Compound & Symmetry & Method & Remark & Excess enthalpy over a mechanical mixture of R3 Sc2InGaO6 and R3 Al2InGaO6 [meV atom⁻¹] \\
\hline
ScAlInGaO6 & R3 & GGA-PBE & doubtful: it includes the strain energy of another functional's geometry & -3.398 \\